Computed values

Within LDA, the (100) BaCu₂PAs surface (I4mm) (4.1 Å film) (remark: doubtful) is found to have a density of electronic states g(E) within roughly 0.2 eV on either side of the Fermi level of 0.347 states/eV per atom.
An Al substitutional on Si (site 1 of 2) in Sn₂Si₃Ge₅ (I4̄m2) (1 in 9) was studied in r²SCAN, where its computed max. energy gap near EF equals 0.408 eV and its computed gap between the highest occupied and lowest unoccupied levels equals 0.000 eV.
Within HSE06@PBE, the (112̄0) WZ InP surface (6.3 Å film) is found to have a VBM depth below vacuum of 5.9 eV. When InP (F-43m) is measured, the ionisation energy is 5.85 eV.
A two-dimensional (2D) nanosheet of Janus SnSSe (P3m1) (4 layers) was studied in HSE06 (remark: doubtful), where its VBM depth below vacuum equals 6.8 eV.
Within LDA, N substituting for S (next to 3 Sn) in ZrSnS2Se2 (P3m1) (1 in 8) (remark: doubtful: it includes the strain energy of another functional's geometry) is found to have a ΔE_sub of 2.7 eV.
Within rev-vdW-DF2, the (010) SnSi₃CGe₃ surface (Cm) (5.7 Å film) is found to have an electron work function of 4.6 eV.
the (101̄0) AlN surface (10.8 Å film) was studied in PBE, where its surface energy per unit area equals 2.1 J m-2.
Within SevenNet-0 (machine-learned potential), the (010) M'-YTaO₄ surface (P2/c) (10.8 Å film) is found to have a surface energy per unit area of 0.6 J m-2.
Within PBE, HfZrN₂ (P4/mmm) is found to have a lowest q = 0 optical phonon frequency ν_opt (minus sign if imaginary) of 171.0 cm^-1.
TaNbP₂ (Pc) was studied in HSE06, where its computed gap between the highest occupied and lowest unoccupied levels equals 0.071 eV.
Within CHGNet 0.3.0 (machine-learned potential), Y₂TaNbO₇N (P1) (close pair) is found to have a pair interaction energy (negative = attractive) of -0.840 eV.
A Nd substitutional on La in Mg₃La (Fm3̄m) (1 in 8) was studied in PET-OMat-S (machine-learned potential), where its ΔE_sub equals 0.0 eV.